First-principles data

MS-PBEl run on Pd5In (space group R32) finished: density of states within about 0.4 eV of the Fermi level = 1.028 states/eV per atom